| Formula | System | Theory | Remark | Result |
|---|---|---|---|---|
| SiH4 adsorbed on a freestanding MoS2 monolayer with one S vacancy per 16 top-layer S sites | adsorbed without dissociation, 0.72/nm² | RPA+rSE@PBEsol//r2SCAN+rVV10 | not checked against measurements | adsorbate binding energy E_b (more negative = stronger binding) -0.18 eV |
| antiparallel bilayer of H-WTe2 on H-MoTe2 in AbA BaB stacking | stacking notation starts at the bottom, capitals mark anions, common in-plane lattice imposed on the layers | rev-vdW-DF2 | not checked against measurements | VBM relative to the vacuum level above -4.901 eV; conduction-band minimum (CBM) measured from the upper-surface vacuum level -3.955 eV |
| amorphous InGaZnO4 of low density (4.75 g/cm³) | Zn atom (bonded to 4 O; 3.30 Å from the defect) at an O vacancy holding one H (charge -1; as H on metal; the missing O was bonded to 1 Ga and 3 Zn; nearest metals Ga at 1.7 Å, Zn at 1.8 Å, Zn at 2.1 Å, Ga at 3.7 Å and In at 3.7 Å) | r2SCAN | such values missed their lab check; a learned potential made the glass; it may ionize in a larger cell; metals trap two of the electrons, and in HSE06 such forms are almost never as stable as charge +1 | C_Q(⁶⁷Zn) 26.9 MHz; asymmetry parameter of the nuclear quadrupole interaction 0.17 |
| monoclinic (P21/c) HfO2 | clamped to the polar phase's (101) plane at 0% biaxial strain, in its own lowest orientation | r2SCAN+rVV10 | the monoclinic phase is strongly distorted | Z*(Hf), mean 5.28 e; Z*(O), mean -2.64 e |
| [TiO(C2H4O2)(H2O)4]²⁺ complex in water | distorted octahedral, singlet, ligand bound by 1 carboxyl O, protonated at carboxyl O; ligand, in any protonation state: acetate | B3LYP-D4/C-PCM with no outer waters | - | Ti–O coordination distance for the bound carboxyl group 2.427 Å; Ti–O distance (terminal oxo) 1.612 Å; shortest Ti–O(water) distance 2.051 Å; d_max(Ti–OH2) 2.119 Å |
| Ir(111) with adsorbed BCl | - | rev-vdW-DF2 | this method missed its lab check | reaction energy to form it from the gases BH3, HCl and H2 -3.05 eV |
| adsorbate-free Mo(110) | surface Mo atom (bonded to 10 Mo, and to 2 C of the adsorbate; level with the adsorbate-free surface's top heavy atom; one of 2 alike) beside reacted C2H4 (split into C2H2 (on Mo) and 2 × H (on Mo)), areal coverage of 0.89 per square nanometer | RPBE ΔSCF on r2SCAN+rVV10 geometries | other products may be lower | molybdenum 3d5/2 electron binding energy below the Fermi level after calibration against a single experimental peak 227.73 eV; E_B(Mo 3d5/2) − E_B(substrate Mo 3d5/2) -0.17 eV |
| gas-phase reaction YCp3(AsH3) → YCp3 + AsH3 | - | a collision-limit estimate on PBE0-D3(BJ) | not checked against measurements | log10 of the upper-bound first-order rate constant (s⁻¹) in the high-pressure limit at 200 °C 12.8 |